Crystal, System, Theory, Remark, ¹¹⁵In quadrupole coupling C_Q (eQV_zz/h) [MHz]
amorphous InGaZnO4, "In atom (bonded to 6 O; 3.95 Å from the defect) at an O vacancy holding one H (charge +1; as H on metal; the missing O was bonded to 2 Ga and 1 Zn; nearest metals Ga at 1.8 Å, Zn at 1.8 Å, Ga at 2.9 Å, Zn at 3.8 Å and Ga at 3.9 Å)", HSE06 on r2SCAN geometries, "such values missed their lab check, which had only other elements; a learned potential made the glass", -270